DFT results

[DD-r2SCAN] wurtzite GaN (space group P63mc), vacancy of Ga next to a vacancy of N, net spin 2 μB at charge +2 and 1 μB at charge +1 (remark: such values missed their lab check): emission FWHM at 0 K for electron capture in charge state +2 = 0.39 eV, 0 K emission peak width (FWHM) for capture of a VBM hole by the +1 charge state = 0.34 eV
[r2SCAN meta-GGA] monoclinic HfO2 (space group P21/c), Zr on Hf's site, net spin 0 μB at charge 0 and 1 μB at charge -1 (remark: one charge would lose its carrier to a band; the host also self-traps holes; such values missed their lab check): 0 K emission peak width (FWHM) for capture of a VBM hole by the -1 charge state = 0.49 eV
[r2SCAN meta-GGA] 4H-silicon carbide, iron interstitial (Fe_i), total magnetic moment 0 μB for q = +2 and 1 μB for q = +1, metastable configuration at q = +1 (remark: such values missed their lab check): emission FWHM at 0 K for electron capture in charge state +2 = 0.37 eV, 0 K emission peak width (FWHM) for capture of a VBM hole by the +1 charge state = 0.39 eV
[DD-r2SCAN] beta-Si3N4 (space group P63/m), Rh on Si's site, net spin 1 μB at charge 0 and 2 μB at charge -1 (remark: such values missed their lab check): emission FWHM at 0 K for electron capture in charge state 0 = 0.52 eV, 0 K emission peak width (FWHM) for capture of a VBM hole by the -1 charge state = 0.49 eV
[HSE06 hybrid DFT] diamond cubic Si (space group Fd-3m), interstitial Ta, net spin 1 μB at charge 0 and 0 μB at charge -1 (remark: such values missed their lab check): 0 K emission peak width (FWHM) for capture of a VBM hole by the -1 charge state = 0.11 eV
[HISS] germanium, substitutional mercury dopant (Hg_Ge), M_tot = 2 μ_B at q = 0, M_tot = 1 μ_B at q = -1 (remark: the spin is unsure; such values missed their lab check): emission FWHM at 0 K for electron capture in charge state 0 = 0.07 eV
[HSE06 hybrid DFT] alpha-quartz SiO2 (space group P3221), As on O's site, net spin 1 μB at charge +2 and 0 μB at charge +1, in a metastable form at charge +2 (remark: the spin is unsure; a lower state was found; such values missed their lab check): emission FWHM at 0 K for electron capture in charge state +2 = 0.57 eV